orthorhombic TaNbWC₃ (010) surface in Imm2, 4.4 Å thin film by WC => D(E) averaged from about 0.2 eV below to about 0.2 eV above E_F 0.496 states/eV per atom
monoclinic CuAl₃ (010) surface in C2/m, 8.3 Å thin film by EAM (force field) => E_surf 1.23 J/m²
TaNbC2 in P-6m2, (11-20) surface, 7.4 Å film by PBEsol => average nearest-neighbour interatomic distance 2.072 Å, vertical distance between the film's topmost and bottommost nuclei 5.978 Å, shortest interatomic distance 2.014 Å
Mn3Ir in P63/mmc, (0001) surface, 7.9 Å film by PBE (remark: doubtful) => D(E) averaged from about 0.2 eV below to about 0.2 eV above E_F 1.127 states/eV per atom
triclinic ScAlBr₅Cl in P1 by PBE => volume 27.3 Å³ per atom
orthorhombic Ta₃Mo₂ (010) surface in Fmmm, 6.9 Å thin film by BLYP => E_vac − E_F 3.98 eV
monoclinic Ga₃Sn in Cm by PBEsol => D(E) averaged from about 0.4 eV below to about 0.4 eV above E_F 0.293 states/eV per atom
Bi2Sb2SeTe5 in Pm by PET-OMat-S+D3(BJ) (machine-learned potential) (remark: without LO-TO splitting) => highest optical phonon frequency at Γ 160 cm^-1
rhombohedral Cs₄CdAsP (112̄0) surface in R3m, 9.3 Å thin film by HSE06@PBE => electron affinity 1.93 eV
TlPF6 in R-3m, Cd substituting for Tl, under -1% of biaxial strain in the (0001) plane (on the ordered crystal's own axes), 1 in 4 by PBEsol => substitutional energy 2.19 eV
LaSi2NbO8 in I-4m2, neutral Nb-on-Si antisite (site 1 of 2), 36-atom cell by PBE => calculated width of the largest electronic gap close to E_F 1.914 eV, calculated energy gap between occupied and unoccupied states 0.035 eV
tetragonal Mn₂Al₅ (100) surface in P4/mbm, 8.8 Å thin film by PET-OMat-S (machine-learned potential) => E_surf 1.54 J/m²